DFT results

1. V_O near an interface of Hf0.5Zr0.5O2/SiO2/Si(001), 0.1 Å into the amorphous SiO2 from interface 2, the first interface of SiO2 with Hf0.5Zr0.5O2, at a site bonded to 1 Hf + 1 Si + 1 Zr: HSE06 (remark: one site in one model) net magnetic moment (spin only) in charge state +2 0.00 μ_B, shortest distance between neighbouring atoms across the vacancy, Si-Hf, charge state +2 3.51 Å
2. monoclinic HfO2 (space group P21/c), Lu on Hf's site next to S on O's site, in its lowest form at each charge: DD-r2SCAN (remark: not checked against measurements) relaxation volume ΔV_rel of the -1 charge state, Fermi energy at the valence band edge 7.7 Å³, charge-state -1 relaxation volume, Fermi level pinned to the conduction band edge 6.5 Å³, sensitivity of the defect formation energy to biaxial tensile strain in the (001) plane, charge state -1, electron chemical potential at the VBM -408 meV/%, strain derivative of the defect formation energy under uniaxial tension along [100], charge state -1, Fermi level at the VBM -72 meV/%
3. otherwise clean GaN(10-10) with one Al atom in the nearest like top site that isn't bonded to the site, reaction NH3(g) + CH3* → NH2* + CH4(g) (exchange with a surface group; the molecule's H atom bonds to the surface group's C atom, and the rest of the molecule stays on the surface) at a surface Ga atom, a neighbouring N bears H, 1.32 nm² cell: ωB97M-V//r2SCAN+rVV10 (remark: not checked against measurements; includes a rearrangement after desorption) ΔE_des of the gaseous product -0.08 eV
4. abstraction reaction SiH(CH3)3 + NH2 → Si(CH3)3 + NH3 in the gas phase: transition-state theory with Eckart tunneling on PW6B95-D3(BJ)//ωB97X-D3(BJ) base-10 logarithm of the limiting high-pressure rate constant k_∞ in cm³ molecule⁻¹ s⁻¹ at 100 °C -13.1, base-10 logarithm of the limiting high-pressure rate constant k_∞ in cm³ molecule⁻¹ s⁻¹ at 200 °C -12.9, base-10 logarithm of the limiting high-pressure rate constant k_∞ in cm³ molecule⁻¹ s⁻¹ at 300 °C -12.7, base-10 logarithm of the limiting high-pressure rate constant k_∞ in cm³ molecule⁻¹ s⁻¹ at 400 °C -12.5
5. amorphous InGaO_x (In/Ga = 1/5), O atom (neighbours Ga at 1.87 Å (which has 5 O), Ga at 1.97 Å (4 O), In at 2.03 Å (6 O); 3.56 Å from the defect) at an O vacancy (charge 0; the missing O was bonded to 4 Ga; nearest metals Ga at 1.9 Å, Ga at 1.9 Å, Ga at 2.4 Å, Ga at 2.8 Å and Ga at 3.1 Å), 1 eV broadening, energy scale calibrated to ZnO's measured peak: r2SCAN with half a core hole (remark: such values missed their lab check; a learned potential made the glass; includes a lasting rearrangement of the glass) O K-edge absorption onset at a cross section of 0.25 Mb 531.70 eV, spectral centroid E_c of the oxygen K-edge absorption in the range 528 to 548 eV 539.14 eV, photon energy of the 1st of 4 absorption maxima at the oxygen K edge 533.5 eV, position of the 2nd of 4 oxygen K-edge absorption peaks 535.8 eV, energy of the 3rd of 4 peaks in the O K-edge XAS spectrum 541.2 eV, 4th peak energy in O K-XANES (of 4 peaks) 545.2 eV
6. CdTe (space group F-43m), interstitial Cu at the Te core of the Frank partial of interstitial type, Burgers vector 1/3⟨111⟩, line along ⟨110⟩, fault plane (111), lowest core structure found, one defect per 18.5 Å of line: dielectric-dependent r2SCAN hybrid on r2SCAN geometries (remark: the same calculation in r2SCAN missed its lab check in Si; the clean core has a lower form, which was corrected for; the core shifts or is rebuilt, so it depends on the defects' spacing; includes the potential of a charged line, which depends on the cell) binding energy to the dislocation in charge state +1 (positive = attractive) 1.08 eV
7. amorphous Ga-Zn oxide (Ga:Zn = 5:1), nearest metal to an H on metal at an O vacancy holding one H (charge +1): HSE06 on r2SCAN geometries (remark: such values missed their lab check; a learned potential made the glass; some sites include a lasting rearrangement of the glass) gallium-71 quadrupolar coupling magnitude C_Q averaged across 24 sites where the atom is gallium 21.7 MHz, lower end of the range of unsigned ⁷¹Ga quadrupole couplings C_Q at 24 such gallium sites 8.8 MHz, maximum magnitude of C_Q(⁷¹Ga) over 24 such Ga sites 32.6 MHz, 1σ dispersion of the absolute quadrupole coupling constant C_Q of gallium-71 over 24 sites occupied by gallium 6.3 MHz
8. amorphous SiO2 surface carrying 4.1 × 10¹⁴ OH/cm², band of the C-H stretch of CH2 bonded to C and N (mixed with the antisymmetric C-H stretch of CH2 bonded to two C; the highest in wavenumber of 3 such; 2 modes per cell) at the reacting site after the step O-H* + SiMe3(NC4H8) → O-SiMe2(NC4H8)* + CH4, 1.5 nm² cell: r2SCAN+rVV10 (remark: such values missed their lab check in r2SCAN+rVV10; one small patch, and a learned potential made the glass; the product may have lower forms) harmonic band position averaged over modes with intensities as weights 3076 cm^-1, anharmonic vibrational frequency in the Morse approximation 2944 cm^-1, harmonic wavenumber with deuterium substituted for hydrogen 2278 cm^-1
9. hafnium zirconate (space group Pc), Hf-site Co, polar orthorhombic phase, Hf and Zr in alternate (001) planes, charge -2, spin 3/2, about C1 symmetry, nucleus: O with 1 Hf at 2.09 Å, 2 Zr at 2.11 to 2.19 Å and 1 Co at 2.26 Å, 2.26 Å from the atom with the most spin: HSE06 (remark: the sign means little, as η is near 1) quadrupolar coupling constant χ of oxygen-17 1.02 MHz, electric field gradient asymmetry parameter 0.94
10. sapphire (aluminum(III) oxide), pair made of O-site C and Al-site Ga, charge +3, C1 symmetry, local vibrational mode: the highest of 2: RPBE at r2SCAN's lattice (remark: its lab check passed, but had no case like this) wave number within the harmonic approximation 1034 cm^-1
11. amorphous InZnO_x (In/Zn = 1/3), In atom (neighbours O at 2.14, 2.16, 2.19, 2.26, 2.32 and 2.37 Å; nearest metal Zn at 3.03 Å; 2.49 Å from the defect) at interstitial H (charge +1; as a hydroxyl; nearest metals Zn at 2.3 Å, In at 2.5 Å, In at 2.5 Å, In at 2.7 Å and In at 2.8 Å): r²SCAN (remark: not checked against measurements; a learned potential made the glass; without the cell's charged background, about 0.2 eV higher per unit of positive charge; with the core hole its sign may differ) In 1s binding energy shift without final-state effects, relative to the In average in the defect-free film 0.43 eV, defect-induced initial-state shift in the In 1s binding energy of the same atom 0.41 eV
12. otherwise hydrogen-terminated Si(110) surface, band of the Si-H stretch of SiH bonded to Ge and two Si (2 modes per cell) at the reacting site after the step Si2H6(g) → Si2H5* + H* (at two bonded surface atoms (bare Si and bare Ge)), 1.3 nm² cell: r2SCAN+rVV10 (remark: not checked against measurements; the product may have lower forms) absolute IR intensity A per cell (E-field perpendicular to the surface) 8.6 km/mol
13. single Co adatom at a type-A step edge (square microfacet) of Au(111): transition-state theory on r2SCAN+rVV10 (remark: this method missed its lab check on barriers) hopping rate per path along the step edge, at its foot, at 25 °C 190 s⁻¹, hopping rate per path along the step edge, at its foot, at 100 °C 23000 s⁻¹, hopping rate per path along the step edge, at its foot, at 250 °C 5.5e+06 s⁻¹, hopping rate per path along the step edge, at its foot, at 400 °C 1.2e+08 s⁻¹
14. Li/Ga co-substituted wurtzite ZnO with cation-site fractions of 16.7% Li and 16.7% Ga, stress-free, one quasi-random Zn32Li8Ga8O48 cell: HSE06 (remark: the same calculation in r2SCAN+rVV10 missed its lab check) optical dielectric constant normal to the c-axis 3.51, optical dielectric constant along the c-axis 3.57
15. pristine Pt(111) surface, reaction Cl* + H* → HCl (ligand's removal by adsorbed hydrogen; following HCl → Cl* + H*), 1.07 nm² cell: r2SCAN+rVV10 (remark: not checked against measurements; its electronic state is in doubt) activation barrier from the start of the path 0.94 eV, activation energy of the reverse reaction starting from the adsorbed products 0.00 eV, overall activation energy, largest rise from any state to a later one, with desorption included 1.29 eV
16. Sn–O bond cleavage in Sn(CH3)2(OH)-OSn(OH)2CH3 (tin-oxo photoresist cluster model) by H3PO4 in aqueous solution, 3 further explicit waters, etchant at 1 mol/L, a path on which the metal first binds the new group: r2SCAN-D4/SMD//B3LYP-D4 (remark: this method missed its lab check; includes the metal's uptake of water; the metal may hold too few waters; forms with a further bridge, which can be much lower, were left out) free energy of the pre-reaction complex with respect to the isolated reactants at 25 °C -46.2 kJ mol⁻¹, Gibbs energy of the first transition state relative to the separated reactants (Sn-O forms and Sn-O breaks, 25 °C) -25.4 kJ/mol, free energy at 25 °C of the intermediate with the bond unbroken and a new non-aqua ligand on the metal centre, relative to the isolated reactants -52.2 kJ mol⁻¹, product-complex free energy at 25 °C, referenced to the free reactants -50.1 kJ mol⁻¹